RPBE predicts that PdSe [P42/m] has an adsorption energy of atomic hydrogen at the GGA-RPBE level of 0.02 eV.
RPBE gives the orthorhombic Gd7Ni2Te2 (011) surface [Imm2, no. 44] an adsorption energy of atomic hydrogen at the GGA-RPBE level of -0.83 eV.
RPBE gives the orthorhombic NbGaGe (100) surface [Fdd2, no. 43] an adsorption energy of atomic hydrogen at the GGA-RPBE level of -0.08 eV.
RPBE predicts that the triclinic Pd13S2 (001) surface [P-1, no. 2] has an adsorption energy of atomic hydrogen at the GGA-RPBE level of -0.32 eV.
RPBE predicts that the tetragonal Ga2GeTe (110) surface [I-42d, no. 122] (slab: large) (remark: relaxed again to a volume 10% larger than its try's) has an adsorption energy of atomic hydrogen at the GGA-RPBE level of 0.33 eV.
RPBE gives the tetragonal V2FeB2 (001) surface [P4/mbm, no. 127] (slab: large) an adsorption energy of atomic hydrogen at the GGA-RPBE level of -0.92 eV, an adsorption energy of atomic sulfur at the GGA-RPBE level of -3.48 eV and a RPBE adsorption energy difference E_ads(H) − E_ads(S) of 2.57 eV.
RPBE predicts that the (10-11) surface of AlB2-type CaSi2 [P6/mmm] has an adsorption energy of atomic hydrogen at the GGA-RPBE level of -0.12 eV.
RPBE predicts that the tetragonal Ba2MnO4 (001) surface [I4/mmm, no. 139] has an adsorption energy of atomic hydrogen at the GGA-RPBE level of -1.14 eV, an adsorption energy of atomic sulfur at the GGA-RPBE level of 0.22 eV and a RPBE adsorption energy difference E_ads(H) − E_ads(S) of -1.36 eV.
RPBE predicts that the (10-10) surface of BaPt5 [P6/mmm] has an adsorption energy of atomic hydrogen at the GGA-RPBE level of -0.52 eV, an adsorption energy of CO calculated with the RPBE functional of -2.15 eV and a DFT-RPBE adsorption energy of atomic hydrogen minus that of CO of 1.63 eV.
RPBE predicts that the spinel LiTi2O4 (100) surface (slab: large) has an adsorption energy of atomic hydrogen at the GGA-RPBE level of 0.07 eV.
RPBE predicts that the rhombohedral Zr4O (11-26) surface [R-3, no. 148] has an adsorption energy of atomic hydrogen at the GGA-RPBE level of -1.151 eV.
RPBE predicts that the CaBe2Ge2-type LaNi2As2 (100) surface (slab: large) has an adsorption energy of atomic hydrogen at the GGA-RPBE level of -0.46 eV.
RPBE predicts that the L10 iron palladium (101) surface has an adsorption energy of atomic hydrogen at the GGA-RPBE level of -0.27 eV, an adsorption energy of atomic sulfur at the GGA-RPBE level of -1.595 eV and a RPBE adsorption energy difference E_ads(H) − E_ads(S) of 1.32 eV.
RPBE gives the cubic ordered InAs0.875P0.125 (110) surface [F-43m, no. 216] (remark: relaxed again to a volume 9% larger than its try's) an adsorption energy of atomic hydrogen at the GGA-RPBE level of 0.28 eV.
RPBE predicts that the Heusler MgNi2In (110) surface has an adsorption energy of atomic hydrogen at the GGA-RPBE level of -0.492 eV, an adsorption energy of CO calculated with the RPBE functional of -1.43 eV and a DFT-RPBE adsorption energy of atomic hydrogen minus that of CO of 0.94 eV.
RPBE gives the (110) surface of Fe3Al [Fm-3m] an adsorption energy of atomic hydrogen at the GGA-RPBE level of -0.63 eV, an adsorption energy of CH3 calculated with the RPBE functional of 0.57 eV and a DFT-RPBE adsorption energy of atomic hydrogen minus that of CH3 of -1.20 eV.